Simulation summary

According to r2SCAN with semicore states, an O atom (bonded to 3 Ga at 1.84 to 1.97 Å) in a-GaZnO (Ga:Zn = 5:1) (defect-free, quenched sample 7) (remark: such values missed their lab check; a learned potential made the glass) has a ¹⁷O QCC (C_Q) of 5.99 MHz.
According to r2SCAN+rVV10, a C atom (in CH3Al; bonded to 3 H and Al) of reacted AlMeCl2 (split into CH3Al (on Co) and 2 × Cl (on Co)) on Co(0001) (clean surface) (coverage 1.19 per nm²) (remark: other products may be lower) has a C-H bond distance of 1.09 Å, a C-Al bond distance of 1.94 Å and a Δz above the uppermost heavy atom of the adsorbate-free surface of 3.9 Å.
At the r2SCAN+rVV10 level, the band of the symmetric Si-Cl stretch of Cl bonded to Si (mixed with the Si-Si stretch of Si bonded to three Cl and Si; the higher in wavenumber of 2 such; one mode per cell) at the reacting site after the step SiCl4(g) → SiCl3* + Cl* (at two bonded surface atoms (bare Si and bare Si)) on (110)-oriented silicon with hydrogen surface termination outside the reaction site (1.3 nm² cell) (remark: not checked against measurements; the product may have lower forms) shows an out-of-plane IR intensity per cell of 46 km/mol.
According to LAK on r2SCAN geometries, an In atom (bonded to 4 O at 2.04 to 2.16 Å) in a-InGaO (In:Ga = 1:2) (defect-free, quenched sample 4) (remark: such values missed their lab check, which had only other elements; a learned potential made the glass) has a ¹¹⁵In NMR quadrupolar coupling parameter C_Q of -207 MHz.
According to GGA-PBEsol, tetragonal (P42/nmc) ZrO$_2$ with S on 1.56% of the anion sites (stress-free, Zr32O63S cell) (remark: not checked against measurements; the tetragonal cell is distorted, and is tetragonal only on average; the atoms moved further after the cell was relaxed, which leaves some stress) has an orientationally averaged ε$_∞$ of 5.61.
At the HSE06 on r2SCAN geometries level, an O atom (bonded to 1 Ga and 3 Zn; 3.35 Å from the defect) at an O vacancy (charge +2; the missing O was bonded to 1 In and 2 Ga; nearest metals Ga at 1.7 Å, In at 2.4 Å, Ga at 2.9 Å, Ga at 3.0 Å and In at 3.4 Å) in a-In–Ga–Zn–O with cation ratio In:Ga:Zn = 3:2:1 (remark: such values missed their lab check; a learned potential made the glass; includes a lasting rearrangement of the glass) shows a ¹⁷O QCC (C_Q) of 3.89 MHz.
At the binary-encounter-Bethe (BEB) theory on G0W0 levels//ωB97X-D3(BJ) level, gaseous ZrOBr (name: bromooxozirconium) (remark: not checked against measurements) shows a k$_{iz}$ (Maxwellian, T$_e$ = 2 eV) of 8e-16 m³/s, a k$_{iz}$ (Maxwellian, T$_e$ = 3 eV) of 4.8e-15 m³/s, a k$_{iz}$ (Maxwellian, T$_e$ = 5 eV) of 2.4e-14 m³/s and a k$_{iz}$ (Maxwellian, T$_e$ = 10 eV) of 1e-13 m³/s.
At the PBE0-D3(BJ)/SMD//B3LYP-D4 level, hydrolytic cleavage of the Ge–O bond in a Ge(OH)$_3$-OSiH$_3$ cluster representing the oxide of SiGe in water (6 further explicit waters, in pure water, associative path) (remark: this method missed its lab check; the change with temperature is unreliable) shows a common logarithm of the transition-state theory (TST) rate per bond per second in pure water at 80 °C of 5.0 and a common logarithm of the transition-state theory (TST) rate per bond per second in pure water at 160 °C of 4.3.
According to LAK on r2SCAN geometries, a Zn atom (bonded to 4 O; 3.92 Å from the defect) at an O vacancy holding two H (charge 0; as two H on metals; the missing O was bonded to 1 Ga and 3 Zn; nearest metals Zn at 1.7 Å, Zn at 2.0 Å, Ga at 2.3 Å, Zn at 2.9 Å and Ga at 3.2 Å) in a-In–Ga–Zn–O with cation ratio In:Ga:Zn = 1:3:2 (remark: such values missed their lab check; a learned potential made the glass) has a nuclear quadrupole coupling constant C_Q of ⁶⁷Zn of 32.2 MHz.
According to harmonic transition-state theory on RPBE//rev-vdW-DF2, the reaction HCl* → Cl* + H* on Al/Cu-terminated η2-CuAl(001) (axes b < c < a) has a log10(k$_1$/s⁻¹), forward step, T = 200 °C of 12.2, a log10(k$_1$/s⁻¹), forward step, T = 300 °C of 12.2, a log10(k$_1$/s⁻¹), forward step, T = 400 °C of 12.2, a log10(k$_{rev}$/s⁻¹) at 300 °C, per site at unit coverages of -1.8 and a log10 of the reaction probability per incident gas molecule at 300 °C of -2.4.
At the ωB97X-D3(BJ) level, the product complex of the gas-phase protolysis MoHCl3 + H2 → MoH2Cl2 + HCl (triplet) shows a length of the Mo–Cl bond that is cleaved in the reaction of 2.66 Å, a Mayer bond index of the Mo-Cl bond that the reaction cleaves of 0.35, an interatomic distance for the H–H bond that undergoes cleavage of 3.46 Å, a MBO(H–H), bond broken by the reaction of 0.00, a d(Mo–H) for the bond formed by the reaction of 1.67 Å and a Mayer bond order for the molybdenum–hydrogen bond established in the course of the reaction of 0.98.
According to r²SCAN, a free-standing 1.17 nm thick (010) film of NiSi [Pnma] (7 atomic layers, with 3.5 Cl atoms/nm² adsorbed in an ordered layer on the top face, 300 K, current along [001]) (remark: not checked against measurements) has a ballistic Landauer conductance per unit width at μ − E$_F$ = -0.2 eV of 5.65 G₀/nm, a ballistic Landauer conductance per unit width at μ − E$_F$ = -0.1 eV of 5.91 G₀/nm, a ballistic Landauer conductance per unit width at μ − E$_F$ = +0.1 eV of 6.32 G₀/nm and a ballistic Landauer conductance per unit width at μ − E$_F$ = +0.2 eV of 5.36 G₀/nm.
According to r²SCAN, zinc at the Σ9 (221)[1$\bar{1}$0] symmetric tilt grain boundary in fcc rhodium (substituting on the most compressed Rh site, one solute atom per 0.87 nm²) (remark: this method missed its lab check) has an energy of the segregated solute minus that of the solute on a substitutional site in bulk Rh of -0.06 eV.
According to r2SCAN+rVV10, B1-phase GaN with Be occupying 16.7% and Hf occupying 16.7% of cation sites (stress-free, one quasi-random Ga32Be8Hf8N48 cell) has a unit-cell volume per cation site of 19.59 Å³.
According to r2SCAN+rVV10, HNMe2 adsorbed on fluorinated α-Al2O3(1-102), with 8.2 terminal F and 8.2 bridging F per nm² (coverage 0.82 per nm², intact) (remark: the surface is metastable, as it has a lower form; a bond of the surface opens) has a surface deformation energy of 1.59 eV, a deformation energy of the adsorbate of 0.09 eV, an adsorbate-surface interaction energy E$_{int}$ at the adsorbed geometry of -3.97 eV and a nonlocal correlation contribution to the adsorption energy (dispersion) of -0.23 eV.
According to HSE06-D3(BJ)//r2SCAN+rVV10, the etch step (*O)3SiF + H2O(g) → (*O)2SiF(OH) + *OH (H2O breaking the Si-O back bond) on amorphous SiO$_2$ with a surface concentration of 1.4 free –OH sites/nm² (at the Si that starts bonded to F at 1.58, O at 1.63, O at 1.63 and O at 1.65 Å, whose 1.65 Å bond breaks, 1.45 nm² cell) (remark: one patch of a glass that a learned potential made; one site of one small amorphous model; the surface is metastable, as it has a lower form) has a calculated pre-reaction bandgap of the thin slab with surface states of 6.94 eV, an E$_{HOMO}$ − E$_{vac}$ of the slab before reaction of -8.98 eV, an E$_{LUMO}$ − E$_{vac}$ of the slab before reaction of -2.03 eV, a calculated band gap of the thin slab at the transition state, including surface states of 6.51 eV and a calculated band gap of the thin slab with adsorbed products, including surface states of 6.92 eV.
At the transition-state theory on HSE06-D3(BJ)//r2SCAN+rVV10 level, the etch step Br2(g) → Br (on 1 In) + Br (on 1 P) (Br2 breaking its Br-Br bond) on bare InP(110) surface (1.47 nm² cell) (remark: not checked against measurements; the saddle may be that of another motion) shows a log10 of the unimolecular rate constant in s⁻¹ at 25 °C, adsorbed state to transition state of 10.6, a log10 of the unimolecular rate constant in s⁻¹ at 250 °C, adsorbed state to transition state of 11.3 and a log10 of the unimolecular rate constant in s⁻¹ at 600 °C, adsorbed state to transition state of 11.7.
At the r2SCAN+rVV10 level, Zn6 on θ-TaN(0001) terminated by a full NH layer in place of the next N (unreacted with the surface) (remark: this method missed its lab check; the program warned about an electronic state; the slab's magnetism may be an artefact; an idealized termination) shows a flat-lying to heaped or upright conversion energy of -1.61 eV.
At the ωB97X-D3(BJ) level, an intermediate of the gas-phase silylation Ni(CH2CHCH2)Cp + Si2Cl6 → Ni(SiCl3)Cp + SiCl3CH2CHCH2 (singlet, whose only reacting bonds are the old Ni-C and the new Ni-Si) shows an entropy relative to the separated reactants at 298 K and 1 bar of -190.0 J/(mol K), a length of the additional Ni-Si bond between the two reactants of 2.20 Å, a Ni-Si MBO (additional reactant–reactant bond) of 0.80 and a sum of Hirshfeld atomic charges Σq over the fragment from reactant 1 of 0.14 e.
At the RPBE//rev-vdW-DF2 level, adsorbed H$_2$ on Si-terminated CoSi$_2$(111) carrying 9.9 pre-adsorbed Cl per nm² (1.12 nm² cell) (remark: the same calculation in rev-vdW-DF2 missed its lab check on clean surfaces; the surface itself rearranges; the layer rearranges into a lower form than its reference; may include a further rebuilding of the surface) shows a ΔE$_{ads}$ (negative for stable adsorption) of 0.01 eV and an adsorption energy difference from the bare surface (positive if weaker) of 0.00 eV.
At the r²SCAN level, C$_{\mathrm{Al}}$ in wurtzite AlN (net spin 1 μB at charge -2 and 0 μB at charge -3, in a metastable form at charge -3) (remark: it has rearranged away from the named sites; one charge is never the lowest (negative U); one vibration describes it poorly; such values missed their lab check) shows a Huang-Rhys parameter for charge state -2, from the relaxed geometry of charge state -3 of 18, a 1D effective phonon energy ħΩ, charge -2, -2/-3 CCD of 66 meV, a Huang-Rhys parameter for charge state -3, from the relaxed geometry of charge state -2 of 34, a 1D effective phonon energy ħΩ, charge -3, -2/-3 CCD of 49 meV and a PL FWHM (0 K, hole capture, initial charge -3) of 0.43 eV.
According to HSE, O_i near the a-HfO$_2$/a-In$_2$O$_3$ interface (6.9 Å into the amorphous In2O3 from interface 1, bonded to 2 O at charge +2, bonded to 4 In at charge -2) (remark: one site in one model; its depth differs with its charge) has a total spin magnetisation in charge state -1 of 1 μ_B, a d(O–In), shortest bond of the O atom, q = -1 of 2.196 Å, a q$_{IAO}$(O), charge state -1 of -0.56 e and a peak single-atom spin from Hirshfeld population analysis, on O, in the -1 charge state of 0.66 μ_B.
At the r²SCAN level, molybdenum substituted for silicon at the coincidence interface between silicon-terminated CoSi$_2$(111) and ruthenium (0001) (substituting on the most compressed Si site, one solute atom per 0.86 nm², matched at 7:13 surface cells, rotated by 5.2°, Ru strained by 2% and 2%) (remark: not checked against measurements; an idealized interface, with no sites tried inside the Ru) shows a bulk-to-segregation-site energy difference for the solute, substitutional in bulk CoSi$_2$ as reference (negative = exothermic segregation) of 1.27 eV.
At the r2SCAN + Landauer transport level, the Σ11 (113)[1$\bar{1}$0] symmetric tilt grain boundary in L1₂ Al$_3$Sc with Mn at the Sc site (0.9 solute atoms per nm²) (remark: this method missed its lab check on pure metals' clean boundaries; what a magnetic solute adds depends strongly on the functional; may not be converged) shows a RA_↑ of 3.37 fΩ m² and an AR_↓ of 3.39 fΩ m².
According to PBEsol on HSE06 geometries, Mg$_{\mathrm{Zn}}$–Ag$_{\mathrm{Zn}}$ in wurtzite ZnO [P6$_3$mc, #186] (charge +1, spin 1, about C1 symmetry, nucleus: Mg with 4 O at 1.93 to 1.96 Å, part of the defect, 3.35 Å from the atom with the most spin) has a ²⁵Mg nuclear quadrupole coupling constant of -2.63 MHz and an atomic spin population (Voronoi partitioning) of -0.001 electrons.
At the binary-encounter-Bethe (BEB) theory on G0W0 levels//ωB97X-D3(BJ) level, gaseous TaF4(NHMe) (name: tetrafluoro(methylamido)tantalum) (remark: not checked against measurements) shows a total electron impact ionisation cross-section at 12 eV of 0.123 Å², a total electron impact ionisation cross-section at 15 eV of 0.506 Å², a total electron impact ionisation cross-section at 20 eV of 2.84 Å², a total electron impact ionisation cross-section at 30 eV of 7.11 Å², a total electron impact ionisation cross-section at 50 eV of 11.4 Å² and a total electron impact ionisation cross-section at 70 eV of 13.1 Å².
At the LAK on r2SCAN geometries level, an In atom (bonded to 5 O; to 6 O without the defect; 2.38 Å from the defect) at an O vacancy (charge +2; the missing O was bonded to 1 In and 4 Zn; nearest metals Zn at 2.0 Å, Zn at 2.1 Å, Zn at 2.3 Å, In at 2.4 Å and Zn at 3.0 Å) in amorphous In-Zn oxide (In:Zn = 1:3) (remark: such values missed their lab check, which had only other elements; a learned potential made the glass; includes a lasting rearrangement of the glass; the sign means little, as η is near 1) shows a ¹¹⁵In NMR quadrupolar coupling parameter C_Q of 111 MHz.
At the LAK on r2SCAN geometries level, the P-4m2 phase of Si$_3$Ge with tellurium substituted for 3.12% of its germanium atoms (3.8×10²⁰ dopants per cm³) (ordered alloy, periodic array of neutral dopants, at the undoped r2SCAN lattice, no spin-orbit coupling) (remark: not checked against measurements) shows an E$_F$ relative to the CB edge (undoped host, rigid bands, equal number of added electrons) of 0.365 eV and a Fermi-level DOS of the undoped crystal in the rigid-band approximation (RBA) at the same electron density n of 4.4e+21 per eV per cm³.
At the HSE06 (relaxed in HSE06) level, interstitial H in amorphous SnO2 (remark: a learned potential made the glass; not checked against measurements; the RPA puts such levels lower in energy) shows a standard deviation across defect sites of the +1/-1 thermodynamic transition level (non-hydride configurations excluded at charge -1) of 0.28 eV.
At the r2SCAN+rVV10 + harmonic transition-state theory on rescaled r2SCAN geometries and vibrations level, O migration by the interstitial mechanism in WC [P-6m2] (in the fastest direction, nearly isotropic) (remark: not checked against measurements; a lower path may have been missed; most of the impurity would be trapped at vacancies, so a measured diffusivity would be lower) shows a log₁₀ D (D in m²/s) at 100 °C of -44.3, a log₁₀ D (D in m²/s) at 400 °C of -27.0, a log₁₀ D (D in m²/s) at 800 °C of -18.9, a diffusion activation energy Q (from the slope of the Arrhenius plot at 400 °C) of 2.89 eV and a log10 D$_0$ (D$_0$ in m²/s, T = 400 °C) of -5.3.
At the PBEsol on HSE06 geometries level, F$_{\mathrm{O}}$–Be$_{\mathrm{Ga}}$ in monoclinic Ga$_2$O$_3$ (charge +1, spin 1/2, on the Ga site with 4 O at a mean 1.84 Å and the O site with 3 Ga at a mean 1.91 Å, about C1 symmetry, nucleus: Ga with 4 O at 1.83 to 1.87 Å, 3.25 Å from the atom with the most spin) (remark: the isotropic part lacks core polarization) shows a Fermi contact term for ⁶⁹Ga of -27.8 MHz and an axial hyperfine coupling constant b of ⁶⁹Ga (with A∥ = a + 2b) of 0.83 MHz.
At the ωB97X-D3(BJ) level, an intermediate of the gas-phase ligand exchange Ni(acac)2 + SiCl4 → Ni(acac)Cl + SiCl3OC(CH3)(CHC(CH3)(O)) (triplet, with both the old and the new bonds; acac: acetylacetonate) shows a d(Si–O) for the bond formed by the reaction of 1.78 Å and a Mayer bond order for the silicon–oxygen bond established in the course of the reaction of 1.47.